Simulation summary

BEEF-vdW on rescaled rev-vdW-DF2 geometries run on one F atom filling a monovacancy 2.3 Å beneath the Pt(111) surface (remark: the same calculation in rev-vdW-DF2 missed its lab check on pure metals) finished: substitution energy (F taken from gaseous HF minus ½ H2, Pt returned to solid Pt) = 2.76 eV, segregation energy (from the like site 4.6 Å deep, negative if this site is favored) = -0.14 eV
harmonic transition-state theory on r2SCAN+rVV10//rev-vdW-DF2 run on reaction Ir(acac)(CO)2* → Ir(CH3C(O)CC(CH3)O)(CO)2* + H* on Ir(111), acac: acetylacetonate (remark: the same calculation in rev-vdW-DF2 missed its lab check on barriers) finished: log10 of the forward rate constant in s⁻¹ (200 °C) = 3.3, log10 of the forward rate constant in s⁻¹ (300 °C) = 4.9, log10 of the forward rate constant in s⁻¹ (400 °C) = 6.0, log10 of the backward rate constant in s⁻¹ (300 °C, per site at unit coverages) = 1.9, log10 of the reaction probability per collision from the gas (300 °C) = 0.0
scalar-relativistic ωB97M-V run on an isolated pair of neutral H and Na atoms, lowest electronic state found, classical scattering by the repulsive part of the potential, by centre-of-mass energy (remark: not checked against measurements) finished: momentum-transfer cross section (at 100 eV) = 0.464 Å², momentum-transfer cross section (at 300 eV) = 0.184 Å², momentum-transfer cross section (at 1000 eV) = 0.0525 Å²
transition-state theory on rev-vdW-DF2//r2SCAN+rVV10 run on bare TiN(100) slab, reaction HfCp(OMe)3 → C8H13HfO3* + H* (by C-H scission, with the H going to the surface's N; HfCp(OMe)3 = (cyclopentadienyl)trimethoxohafnium), at a gas pressure of 10 Pa, in a 1.16 nm² simulation cell (remark: this method missed its lab check on sticking probabilities; crowded by its periodic images) finished: log10 of the rate constant of the reaction from the adsorbed state in s⁻¹ (250 °C) = 2.1
DFT-r2SCAN run on amorphous In-Ga-Zn oxide (In:Ga:Zn = 2:2:1), O atom (bonded to 2 Ga and 1 Zn at 1.83 to 1.94 Å), defect-free, quenched sample 6 (remark: such values missed their lab check; a learned potential made the glass) finished: quadrupole coupling C_Q of ¹⁷O = 5.65 MHz, field-gradient asymmetry η = 0.63
transition-state theory on optB88-vdW//r2SCAN+rVV10 run on amorphous Al2O3 surface with an OH density of 7.2 nm⁻², reaction O-H* + MoO2Cl2 → O-MoO2Cl* + HCl at a full inhibitor layer of pyrrole (bound by pyrrole + OH* → C4H4N* + H2O; 2.7 per nm²), less one molecule per cell,, at a gas pressure of 10 Pa, in a 1.11 nm² simulation cell (remark: not checked against measurements; one patch of a glass that a learned potential made; the slab has a lower form; with estimated vibrations) finished: Arrhenius activation energy of desorption of the gaseous product (400 °C) = 0.41 eV, log10 of the rate constant of desorption of the gaseous product in s⁻¹ (400 °C) = 12.0
CCSD(T)//ωB97X-D3(BJ) run on the gas-phase abstraction SiCl(CH3)3 + SiH3 → Si(CH3)3 + SiH3Cl finished: reaction enthalpy at 298 K = 39.3 kJ/mol
HISS run on N vacancy with added H near the Si3N4/Si(001) interface, in the silicon, 0.1 Å away from interface 1 (remark: one site in one model; includes a wider rearrangement of the stack; the same calculation in HSE06 missed its lab check) finished: transition level above valence band of Si (+2/+1) = 0.05 eV, transition level above valence band of Si (+1/0) = 0.11 eV
DFT-HSE06 run on rhombohedral AlLaO3, H at an interstitial site, global-minimum configuration found for each charge state (remark: rough, as the host's stress is far from linear; it may have changed its form; not checked against measurements) finished: change in formation energy at -1% strain under uniaxial stress along [100] in the most favourable orientation (charge +1, Fermi level at the valence band top) = 28 meV
transition-state theory on rev-vdW-DF2//r2SCAN+rVV10 run on clean tungsten (110) surface, reaction AlMe2(OiPr) → AlMe(OiPr)* + Me* (AlMe2(OiPr) = isopropoxodimethylaluminium) at a full inhibitor layer of acetylacetone (enol) (bound by Hacac → C5H7O2* + ½ H2; 2.7 per nm²), at a gas pressure of 10 Pa, in a 1.48 nm² simulation cell (remark: not checked against measurements; from a constrained structure, not a true saddle; with estimated vibrations) finished: log10 of the rate constant of the reaction from the adsorbed state in s⁻¹ (250 °C) = 0.4
DFT-PBEsol run on bare Si(001)-2×1, band of the bend of GeH bonded to B, Ge and two Si (2 modes per cell) at the reacting site after the step BH3(g) → BH2* + H* (at the two atoms of one dimer (bare Ge and bare Ge)), in-plane cell area of 2.4 nm² (remark: the product may have lower forms) finished: harmonic wavenumber (intensity-weighted mean) = 518 cm-1
PBEsol ΔSCF on r2SCAN geometries run on rutile GeO2, complex formed by a Ge monovacancy and As substituting for Ge, charge -3, atom: O with 2 Ge at 1.75 to 1.76 Å, 2.0 Å from the defect (remark: such values missed their lab check) finished: core-level O 1s binding-energy shift (relative to the perfect crystal) = -2.53 eV
r2SCAN+rVV10 run on a free-standing (011) film of 12 cation layers cut from polar orthorhombic (Pca21) Hf0.5Zr0.5O2, polar axis c, Hf and Zr in alternate planes, with 1 × (F⁻ added on the positive face and O replaced by F on the negative face) per 37 Å² cell (remark: the same calculation in HSE06 missed its lab check; the k-mesh can miss a band edge) finished: ionisation energy (from the bulk band edge, polarization's positive face) = 8.70 eV, ionisation energy (from the bulk band edge, polarization's negative face) = 6.50 eV
r2SCAN ΔSCF on r2SCAN+rVV10 geometries run on bare C54-phase TiSi2(001), C atom (bonded to H and 2 C) of intact adsorbed acetylacetone (enol), coverage 0.64 × 10¹⁴ cm⁻² (remark: its lab check passed, but had no case like this; the thin slab distorts; the surface is metastable, as it has a lower form) finished: core-level C 1s binding energy (from the Fermi level, calibrated to one measured line) = 284.23 eV
rev-vdW-DF2//r2SCAN+rVV10 run on pristine bixbyite-type In2O3(111) after adsorption of 10.1 H/nm², surface area of 1.78 nm² per cell (remark: a rebuilt layer, which a real surface needn't reach; electrons probably enter the slab's conduction band, so it's sensitive to the cell and method) finished: shift of the vacuum level from the unmodified surface (against the potential deep in the slab) = -1.31 eV
DFT-PBEsol run on cubic AlRu (space group Pm-3m, no. 221), (2 2 -1)-oriented surface, unreconstructed stepped surface with (110) terraces, edge termination ranked second in stability by PBEsol at midpoint chemical potentials, minimum coordination number 7 (on Ru), Al-deficient by 0.5 atoms per period vs. bulk and terraces (remark: not checked against measurements) finished: surface energy (chemical potentials midway between the pure elements' limits) = 3.4 J/m²